DFT results

gas-phase reaction Al(C2H5)F2 → Al(CH2)F2 + CH3; RPBE//PBE0-D3(BJ) (remark: not checked against measurements); ΔH_298K of reaction 316.6 kJ/mol
electron-induced fragmentation of a free Si(OSiH3) molecule into a singly charged silicon cation, neutral SiH3O and 2 outgoing electrons; ωB97M-V//ωB97X-D3(BJ) (remark: not checked against measurements); thermochemical threshold at 0 K 13.12 eV
thermal ALD of IrAl on Al/Ir-terminated IrAl(110) from Ir(EtCp)(cod), then Al(CH3)3, then H2, doses: 10 Pa for 2 s then 100 Pa for 10 s then 100 Pa for 10 s, with 5 s purges, cod: 1,5-cyclooctadiene; a mean-field microkinetic model on RPBE//rev-vdW-DF2 (worse than guessing on published processes) (remark: this model missed its lab check; the model has no sink for the precursor's carbon, so any that stays limits growth; the cycles deposit an excess of the co-reactant's metal, with solid C favoured); net Al deposition per ALD cycle at 400 °C 1.6 atoms/nm²; net Ir deposition per ALD cycle at 400 °C 0.00 atoms/nm²
monoclinic gallium oxide, (V_Ga + N_O) complex, charge -1, spin 1/2, on the Ga site with 4 O at a mean 1.84 Å and the O site with 3 Ga at a mean 1.87 Å, about C1 symmetry, nucleus: Ga with 6 O at 1.89 to 2.14 Å, 4.28 Å from the atom with the most spin; r2SCAN on HSE06 geometries (remark: this charge is never the stable one; the isotropic part lacks core polarization; in a test radical the isotropic part was over 25% off the all-electron value); isotropic hyperfine parameter a(⁶⁹Ga) 10.3 MHz; ⁶⁹Ga anisotropic hyperfine parameter b (A∥ = a + 2b) 1.29 MHz
α-quartz SiO2(0001) with 9.7 F per nm², recoil ejection of O from the surface, one trajectory with 12.62 eV imparted along the outward normal to O lying 1.87 Å below the uppermost atom and held to the surface by 2 O-Si bonds, 1.44 nm² surface cell at 0 K; r2SCAN molecular dynamics; normal kinetic energy of the O atom at 69.94 fs 0.42 eV; normal kinetic energy of the O atom at 90.94 fs 0.37 eV; normal kinetic energy of the O atom at 114.94 fs 0.35 eV
gaseous RuH2(CO)3⁺, doublet, rearranged, cation of: tricarbonyldihydridoruthenium; ωB97X-D3(BJ); shortest Ru–H interatomic distance 1.837 Å; shortest Ru–C interatomic distance 1.950 Å
ZrN (Fm-3m), in shear on (001) along [110], other stresses relaxed; r2SCAN (remark: this method missed its lab check); τ_ideal (true shear stress, first peak) 29.6 GPa; ideal-strength-to-shear-modulus ratio 0.234
NiCl2(10-14) with one added NiCl2 unit, reaction Ni* + TMEDA(g) → Ni(TMEDA)* (TMEDA = tetramethylethylenediamine) at the added Ni atom (originally bonded to 4 Cl), lateral cell area of 1.44 nm²; HSE06-D3(BJ)//r2SCAN+rVV10 (remark: not checked against measurements); ΔE_uptake of the ligand -2.35 eV
non-crystalline In-Zn oxide of metal composition In:Zn = 1:3, O atom (bonded to 2 In and 2 Zn; 2.89 Å from the defect) at an O vacancy (charge 0; the missing O was bonded to 1 In and 3 Zn; nearest metals Zn at 1.7 Å, Zn at 1.8 Å, In at 2.0 Å, Zn at 2.4 Å and In at 3.3 Å); r2SCAN (remark: such values missed their lab check; a learned potential made the glass); ¹⁷O quadrupolar coupling constant C_Q -1.80 MHz; η_Q 0.24
an adlayer of atomic N on Ni/Si-terminated NiSi(010) (axes b < a < c), 1.16 nm² cell; RPBE//rev-vdW-DF2 (remark: not checked against measurements; the surface itself rearranges; lies above a mixture of thinner and denser layers in rev-vdW-DF2); mean reaction energy per adsorbate for forming the adlayer from N2(g), at 14.7 nm⁻² 0.17 eV
PH2/RuSi(110) (CsCl-type, Ru/Si-terminated); r2SCAN+rVV10//rev-vdW-DF2 (remark: the same calculation in rev-vdW-DF2 missed its lab check); formation energy (reference species: PH3(g), H2(g)) -1.50 eV
4H-silicon carbide (P6_3mc), N_i defect, 4H polytype, neutral, 1 unpaired electron, 1e20 defects/cm³, 300 K, relaxation-time approximation; r2SCAN + T-matrix and Boltzmann transport (remark: this method missed its lab check; leaves out scattering by the defect's spin or reorientation); phonon frequency f_50 at 50% of the accumulated κ_ph 3.3 THz; phonon mean free path ℓ at which the normalised accumulated κ is 50% 1100 nm